First-principles data

## Ni3B on AlP(001)
r²SCAN results
interfacial energy per unit area (γ_int): 1.10 J/m2

## Co2FeGa(111)/HfS2(0001) interface
r2SCAN+rVV10 with HSE06 band edges results
remark: this method failed a lab check: a barrier's change between two metals on one substrate
n-type Schottky barrier: 0.23 eV
p-type Schottky barrier: 1.62 eV